Formula, Space group, Theory, Bulk modulus B0 [GPa]
tetragonal Cs2SrF4, I4/mmm, r²SCAN+rVV10, 37
rhombohedral Sr15GeO16, R3m, r2SCAN meta-GGA, 84
orthorhombic Sc3As2, Pnma, r2SCAN meta-GGA, 91
cubic Ti2FeCo3Sn2, Pn-3m, r2SCAN meta-GGA, 161
orthorhombic CoPtP, Pmn21, r2SCAN meta-GGA, 187
orthorhombic CrMn4Si2, Ibam, r2SCAN meta-GGA, 87
tetragonal CsHf2Ge2As2, I4/mmm, r²SCAN+rVV10, 72
tetragonal ZnAl2GeP4, I-4, r2SCAN meta-GGA, 88
monoclinic Ca5Pt2, C2/c, r2SCAN meta-GGA, 38
Ba2CuTeO6, I4/mmm, r²SCAN+U, 121
trigonal Li2Mg2Hf3B10, P3m1, r2SCAN meta-GGA, 96
triclinic LaIrO5, P-1, r2SCAN meta-GGA, 68